HSE06 hybrid DFT predicts that ScZr2Au3Al3 (space group Amm2) (+2% biaxial strain in the (001) plane) has a computed band gap of 0.00 eV.
TASK gives C3 Ge2 In1 N1 Si1 (space group Pm) a computed smallest direct gap of 3.389 eV.
PBE+U gives Eu3 Ga1 P3 (space group Cmce) a magnetic moment of 3.00 μB/atom.
HSE06 hybrid DFT gives Sr2Al3GaSe8 (space group Pm) a formation energy of -1.38 eV/atom.
DFT (PBEsol) gives Cu7 W1 (space group Fm-3m) (on the lattice of WRh7) (remark: doubtful) a density of states within about 0.2 eV of the Fermi level of 1.147 states/eV per atom and a largest spin moment on one atom of 0.000 μB.
DFT (PBEsol) predicts that Pd5 Sb1 Tl1 (space group P4/mmm) has a volume of 17.2 Å³/atom.
OFR2 gives Cd6 Sr1 Zn4 (space group P-6m2) a density of states within about 0.4 eV of the Fermi level of 0.288 states/eV per atom.
TM gives As3 Ga7 P3 Sb1 (space group Imm2) (remark: doubtful: it includes the strain energy of another functional's geometry) a formation energy of -0.27 eV/atom.